Computed values

r2SCAN+rVV10 with HSE06 band edges run on Sb2S3 in C2/m, Mn on Sb's site, site 4i at 0.25 0 0.68, in the growth that favours it most finished: energy of formation for net charge +4 with the electron chemical potential at the VBM = 1.30 eV, energy of formation for net charge +3 with the electron chemical potential at the VBM = 1.04 eV, energy of formation for net charge +2 with the electron chemical potential at the VBM = 0.80 eV, energy of formation for net charge +1 with the electron chemical potential at the VBM = 0.66 eV, energy of formation for net charge 0 with the electron chemical potential at the VBM = 0.90 eV
r2SCAN with HSE06 band edges run on Ba3Ca2Si2N6 in C2/c, Cr on Ca's site, in the growth that favours it most (remark: further charges may be stable) finished: energy of formation for net charge +4 with the electron chemical potential at the VBM = -0.43 eV
r2SCAN with HSE06 band edges run on Al7BN8 in Cm, interstitial N, in the growth that favours it most (remark: further charges may be stable) finished: energy of formation for net charge +3 with the electron chemical potential at the VBM = -0.07 eV, energy of formation for net charge +2 with the electron chemical potential at the VBM = 0.67 eV
r2SCAN with HSE06 band edges run on Ca1 F1 N1 Sr1 in R3m, #160, fluorine on the nitrogen site, optimal growth conditions for forming the defect finished: energy of formation for net charge +2 with the electron chemical potential at the VBM = -2.69 eV
r2SCAN with HSE06 band edges run on Ge1 O8 Zr3 in I-42m, #121, oxygen-site nitrogen, 8i site, fractional coordinates 0.21, 0.21, 0.41, growth regime where this defect forms most readily (remark: further charges may be stable) finished: energy of formation for net charge +2 with the electron chemical potential at the VBM = -0.27 eV
r2SCAN with HSE06 band edges run on double perovskite La₂MgGeO₆, germanium-site aluminum, optimal growth conditions for forming the defect finished: energy of formation for net charge 0 with the electron chemical potential at the VBM = 1.31 eV, energy of formation for net charge -1 with the electron chemical potential at the VBM = 2.20 eV
r2SCAN with HSE06 band edges run on Cu2 S1 Si1 Te3 Zn1 in Cm, #8, zinc-site manganese, optimal growth conditions for forming the defect finished: energy of formation for net charge 0 with the electron chemical potential at the VBM = 0.15 eV
r2SCAN with HSE06 band edges run on Zn3BeO4 in Pmn21, interstitial Zn, in the growth that favours it most (remark: further charges may be stable) finished: energy of formation for net charge +2 with the electron chemical potential at the VBM = -2.04 eV, energy of formation for net charge +1 with the electron chemical potential at the VBM = 1.23 eV